DFT results

gaseous WC4F6O4 in the saturated vapor over solid W2(O2CCF3)4, molecules joined by long bonds, space group P-1, 1 formula unit per primitive cell, hypothetical packing copied from the Mo analogue by PBE0-D4//rev-vdW-DF2 (remark: the same calculation in rev-vdW-DF2 missed its lab check on differences between like compounds; melting and decomposition are ignored; this method overstates metal-organics' vapor pressures, on average over tenfold; a very soft mode may overstate the entropy and pressure) → mole fraction at the temperature giving a vapor pressure of 1 Torr 9.4e-35
gaseous Os2(C5Me5)2H4 in the saturated vapor over solid Os2(C5Me5)2H4, molecular crystal, space group P2/c, 2 formula units per primitive cell by r2SCAN+rVV10//rev-vdW-DF2 (remark: the same calculation in rev-vdW-DF2 missed its lab check on differences between like compounds; melting and decomposition are ignored; a very soft mode may overstate the entropy and pressure) → mole fraction at the temperature giving a vapor pressure of 1 Torr 1
gaseous GaC7H16N in the saturated vapor over solid Ga2(C5H10N)2(Me)4 (C5H10N has SMILES [NH-]C1CCCC1), molecular crystal, space group P21, hypothetical packing copied from the Al analogue by rev-vdW-DF2 (remark: this method missed its lab check on differences between like compounds; melting and decomposition are ignored; this method overstates metal-organics' vapor pressures, on average over tenfold; this functional's sublimation energies depend on the pseudopotentials) → mole fraction at the temperature giving a vapor pressure of 1 Torr 0.00014
gaseous Au2(C10H17N2)2 in the saturated vapor over solid Au2(C10H17N2)2 (C10H17N2 has SMILES CC1(C)CC2CC(C)(C)[N-]C2=N1), molecular crystal, space group Pbca, 4 formula units per primitive cell by r2SCAN-D4//rev-vdW-DF2 (remark: the same calculation in rev-vdW-DF2 missed its lab check on differences between like compounds; melting and decomposition are ignored; this method overstates metal-organics' vapor pressures, on average over tenfold) → mole fraction at the temperature giving a vapor pressure of 1 Torr 1
gaseous ZnBr2 in the saturated vapor over solid ZnBr2, framework structure, space group I41/acd, 16 formula units per primitive cell by r2SCAN-D4//rev-vdW-DF2 (remark: the same calculation in rev-vdW-DF2 missed its lab check on differences between like compounds; melting and decomposition are ignored) → mole fraction at the temperature giving a vapor pressure of 1 Torr 0.97
gaseous Ga2(C6H12NO)2(Me)4 in the saturated vapor over solid Ga2(C6H12NO)2(Me)4 (C6H12NO has SMILES CC([O-])=NC(C)(C)C), molecular crystal, space group P-1, hypothetical packing copied from the Al analogue by r2SCAN+rVV10//rev-vdW-DF2 (remark: the same calculation in rev-vdW-DF2 missed its lab check on differences between like compounds; melting and decomposition are ignored; a free molecule has an imaginary mode) → mole fraction at the temperature giving a vapor pressure of 1 Torr 0.00027